Calculated properties

gaseous BCl3(py), name: trichloro(pyridine)boron
functional: B2GP-PLYP-D3(BJ)//ωB97X-D3(BJ)
remark: not checked against measurements
vertical ionization energy: 9.98 eV
adiabatic ionization energy: 9.41 eV
vertical electron affinity: 0.80 eV
adiabatic electron affinity: 1.22 eV
anion vertical detachment energy: 1.45 eV

substitutional C on Si sites at the CoSi(001)/TiN(111) interface (B20 CoSi, N-terminated TiN), one impurity atom per 1.15 nm², near-coincidence match of 6:15 surface cells, in-plane rotation 0°, misfit accommodated by straining TiN 1.5% and -2.4%
functional: DFT (PBEsol)
remark: the same calculation in r2SCAN missed its lab check; an idealized interface, with no sites tried inside the TiN; the interface was relaxed in a higher electronic state
Rice-Wang change in the work of separation per solute atom (negative if embrittling) (solute on the TiN fracture surface): 1.61 eV

formation of the GeBr⁺/I⁻ ion pair in electron collisions with free GeBrI molecules
functional: PBE0-D3(BJ)//ωB97X-D3(BJ)
remark: not checked against measurements
thermochemical threshold energy at 0 K: 7.17 eV

silicon dioxide (No. 152), alpha-quartz form, pure shear stress on (10-11) along [-12-10], cell otherwise relaxed
functional: RPBE
remark: not checked against measurements; the functionals may not fail in the same way; the indices depend on the axes' setting, which may be turned 180° about c from the usual one; the crystal gives way abruptly
engineering shear strain at the peak stress: 6.1 %

amorphous InGaZnO4, O atom (bonded to 1 In, 2 Ga and 2 Zn; 3.98 Å from the defect) at interstitial H (charge +1; as a hydroxyl; nearest metals Ga at 2.3 Å, Zn at 2.6 Å, In at 2.8 Å, In at 2.9 Å and In at 3.0 Å)
functional: DFT (r2SCAN)
remark: such values missed their lab check; a learned potential made the glass; includes a lasting rearrangement of the glass
quadrupole coupling C_Q of ¹⁷O: 1.91 MHz
field-gradient asymmetry η: 0.80

surface-bound CH3CN on silicon-terminated CoSi2(111)
functional: detailed balance with unit sticking on optB88-vdW//rev-vdW-DF2
remark: the same calculation in rev-vdW-DF2 missed its lab check on binding energies
log10 of the desorption rate constant in s⁻¹ (200 °C): 5.3
log10 of the desorption rate constant in s⁻¹ (300 °C): 7.3
log10 of the desorption rate constant in s⁻¹ (400 °C): 8.8

HI on Al/Rh-terminated RhAl(110)
functional: rev-vdW-DF2
remark: some starts fell apart, so it may be short-lived
shortest bond from adsorbate I to surface Rh: 2.72 Å
I-H bond length within the adsorbate: 1.66 Å

polar orthorhombic (Pca21) Hf0.5Zr0.5O2 with Mg on 3.12% of the cation sites and compensating vacancies on 1.56% of the O sites, (001)-oriented film at -1% epitaxial strain, biaxial, one Zr16Hf15MgO63 special quasirandom structure, uniform switching through the t-phase
functional: DFT (PBEsol)
remark: not checked against measurements
switching barrier: 47.9 meV per formula unit
energy of the reversed state relative to the start, with the dopants left in place: 10.3 meV per formula unit
spontaneous polarization (half the charge switched along c): 53.2 μC/cm²

Cl2 adsorbed on a β-Si3N4(0001) surface terminated with 6.0 OH nm⁻² and 6.0 NH nm⁻², intact molecule, surface coverage 0.67 nm^-2
functional: HSE06-D3//r2SCAN+rVV10
remark: not checked against measurements; the surface is metastable, as it has a lower form
adsorption energy (negative if bound): -0.35 eV

gas-phase negative ion formation via e⁻ + PO2H → PO2⁻ + H
functional: B2GP-PLYP-D3(BJ)//ωB97X-D3(BJ)
remark: not checked against measurements
thermochemical threshold energy at 0 K: 0.03 eV

Hf_Pd defect 2.3 Å below the Pd(111) surface
functional: r2SCAN+rVV10 on rescaled rev-vdW-DF2 geometries
remark: the same calculation in rev-vdW-DF2 missed its lab check on pure metals
substitution energy (Hf taken from solid Hf, Pd returned to solid Pd): -4.70 eV
segregation energy (from the like site 4.5 Å deep, negative if this site is favored): -0.34 eV

gaseous As2H4⁻, doublet, anion of: diarsane
functional: ωB97X-D3(BJ)
zero-point energy: 0.768 eV
lowest harmonic wavenumber: 36 cm-1
highest harmonic wavenumber: 2202 cm-1